Calculated properties

compound & symmetry & system & functional & remark & result \\
\hline
pavonite (AgBi3S5) & - & - & DFT-r2SCAN & - & electronic part of the relative permittivity (εel) 12.7; refraction index 3.57; birefringence 0.485; R (below Eg) 0.316; electronic polarizability 42.8 Å³ per formula unit; max. polar LO freq. 309 cm^-1 \\
monoclinic Y3ScS6 & P21/m & at 600 kelvin & DFT-r2SCAN & - & a-axis κph within one 100 nm crystallite 1.3 W/m·K; intragranular κ_lat along the b axis (grain size 100 nm) 2.0 W/m·K; phonon thermal conductivity in the c direction inside one 100 nm grain 1.3 W/m·K \\
trigonal WSeS (tungsten sulfoselenide) & P-3m1 & - & r2SCAN + spin-orbit coupling & The undoped crystal's own electrons and holes change the coefficient by 10 μV/K or more up to 10¹⁸ per cm³ at 900 K, and the second set's often at heavier doping and lower temperature too. Those values hang on the gap, and on giving electrons and holes the same relaxation time. r2SCAN usually makes a gap too narrow. HSE06 gives these bands a gap of 1.33 eV & undoped thermopower at 600 K with ∇T along a -101 uV/K; undoped thermopower at 900 K with ∇T along a -77 uV/K; Sc (undoped, 600 K) -560 uV/K; Sc (undoped, 900 K) -464 uV/K \\
orthorhombic Ba3Sc(CO3)F7 & Cmcm & - & DFT-r2SCAN & has imaginary modes & softest phonon mode frequency (negative if unstable) -19 cm^-1; phonon cut-off frequency ν_max 1605 cm^-1; highest zone-centre LO frequency 1605 cm^-1 \\